Computed values

compound; symmetry; system; functional; remark; result; lab value
B3 magnesium telluride; -; -; r²SCAN; -; "cell parameter a 6.461 Å; density ρ 3.742 g/cm^3; nearest-neighbor distance averaged over all atoms 2.798 Å; shortest Mg nearest-neighbour distance 2.798 Å; longest center-to-vertex distance in the Mg coordination polyhedron 2.798 Å"; "a = 6.42 Å (zincblende); MgTe (wurtzite, P63mc): density 3.85 g/cm³"
KMgBiBr6; P312; -; LDA; without LO-TO splitting; top zone-centre optical mode 250 cm⁻¹; -
orthorhombic PdSr₂O₄; Cmmm; -; HSE06; -; atomic volume 16.5 Å³ per atom; -
Ag2HgBr2I2; P1; +0.75% biaxial strain in the (010) plane; PBEsol+D3(BJ); -; calculated Eg 1.16 eV; -
cubic PdFe₄Hf; F4̄3m; -; MACE-MPA-0 (machine-learned potential); -; bulk modulus K 192 GPa; -
tetragonal ordered Y₃CuAl₀.₅In₁.₅; I4mm; -; PET-MAD-S 1.6 (machine-learned potential); without LO-TO splitting; top zone-centre optical mode 233 cm⁻¹; -
tetragonal BaNaSF; P4/nmm; ε = +3.6% along [001], all other strain components zero; PBEsol+D3(BJ); -; calculated min. direct gap 3.261 eV; -
rhombohedral HfSeH₂; R3m; -2.25% (0001) biaxial strain, out-of-plane dimension fixed; rev-vdW-DF2; -; "strain energy per atom 12.80 meV per atom; mean in-plane normal stress in the tension-positive convention -8.176 GPa"; -
Ba2SrSc; F-43m; -; MACE-MPA-0 (machine-learned potential); -; "Voigt–Reuss–Hill shear modulus 4.48 GPa; Young's modulus E in the Hill approximation 12.24 GPa; C11 17.39 GPa; C12 14.17 GPa; C44 8.61 GPa; polycrystalline Poisson's ratio ν (Hill average) 0.366"; -
SnCd5Se5Te; P3m1; on the lattice of SnGe5Se5Te; WC; -; electronic DOS in a window of about ±0.4 eV centered on the Fermi energy 0.172 states/eV per atom; -
TiIrPdCu; F-43m; -; r²SCAN; -; "cell parameter a 6.067 Å; density ρ 12.20 g/cm^3; nearest-neighbor distance averaged over all atoms 2.627 Å"; -
trigonal TaNbCN; P31m; -; PET-OMat-S (machine-learned potential); -; lowest zone-center optical phonon frequency (negative if imaginary) 140.0 cm⁻¹; -